When TeS2 [P2] is calculated with r2SCAN+rVV10, the density is 3.80 g/cm³ and the cohesive energy is 2.81 eV/atom.
We ran r2SCAN+U on Pr₂CoO₄ [Cmce, No. 64] and found that its formation energy is -2.93 eV/atom.
When Fe₉Ga₇ [Cmmm, No. 65] is calculated with r²SCAN, the largest atomic moment is 2.84 μB, the magnetisation is 0.00 T, the size of the spin polarisation at Fermi level is 0.00 % and the lead of parallel spins over the best other order is -21 meV per magnetic atom.
We ran r²SCAN on PdSi₆ [C2/m, No. 12] and found that its volume is 18.8 Å³/atom.
We ran r2SCAN+rVV10 on vanadium monotelluride [P6₃/mmc, No. 194] and found that its bulk modulus is 66 GPa.
When YScB₂O₆ [P1̄, No. 2] is calculated with r²SCAN, the net magnetic moment is 0.00 μB/atom.
We ran r²SCAN on GeN [Pbca] and found that its volume is 13.8 Å³/atom.
We ran r2SCAN+rVV10 on Mg₄Si₂O₇F₂ [Imm2, No. 44] and found that its volume is 15.3 Å³/atom.
We ran r²SCAN on Sc₄B₃Bi [Cm, No. 8] and found that its density is 5.12 g/cm³, its energy above competing phases is 142 meV/atom, its cohesive energy is 5.23 eV/atom and its states at Fermi level is 0.51 per eV per atom.
When magnesite (magnesium carbonate) [R3̄c, No. 167] is calculated with r2SCAN+U, the calculated least direct gap is 6.42 eV.
We ran GGA-PBEsol on Hf₃Co₂Pd₁₃Sn₂ [C2/m, No. 12] and found that its bulk modulus is 192 GPa.
When Fe₃Co₂Ga₃ [R3m, No. 160] is calculated with PBEsol+DMFT at 600 K with a fixed double counting, the magnetic ions' share of the states at the poorer edge of the gap by DMFT, taken as 0 if there is no gap or a wide band sets it is 0.00 % and the mean lasting moment of the Fe atoms by DMFT is 1.43 μB.
We ran r2SCAN+U on MnVO₃ [Cc, No. 9] and found that its density is 4.92 g/cm³ and its energy above competing phases is 63 meV/atom.
We ran GGA-PBEsol on Fe₄CoB₃ (102) [I4/mcm, No. 140] and found that its work function is 4.90 eV.
When MgFeC2 [P63/mmc] is calculated with r²SCAN, the density is 4.20 g/cm³, the cohesive energy is 5.13 eV/atom and the states at Fermi level is 0.317 per eV per atom.
We ran r2SCAN+rVV10 on ScAl4Bi4 [P1] and found that its calculated band gap is 0.00 eV.
When W₃CrPt₈ [Pmmm, No. 47] is calculated with r²SCAN, the calculated band gap is 0.00 eV.
We ran r²SCAN on Lu₆Mo₂CrFe₉ [P3̄m1, No. 164] and found that its net magnetic moment is 0.18 μB/atom.
When ScPt4Al [Pmn21] is calculated with r²SCAN, the net magnetic moment is 0.00 μB/atom.
When Ni₂PdO₄ [Cmmm, No. 65] is calculated with r2SCAN+U, the bulk modulus is 144 GPa.
When Fe₃GaO₆ [Pna2₁, No. 33] is calculated with r2SCAN+U, the density is 5.22 g/cm³ and the energy above competing phases is 15 meV/atom.
When Sr₃ScInSb₄ [Pnnm, No. 58] is calculated with r²SCAN, the volume is 33.5 Å³/atom.
When Ti3CSb [Cmcm] is calculated with r2SCAN+rVV10, the volume is 15.1 Å³/atom.
When IrSb₂O₅ [P222, No. 16] is calculated with the learned potential PET-MAD, at its own relaxed structure and not DFT's, the volume in a learned potential, at its own relaxed structure is 12.87 Å³ per atom, the formation energy in a learned potential, at its own relaxed structures is -0.980 eV per atom and the energy above rivals in a learned potential, at its own relaxed structures is 303 meV per atom.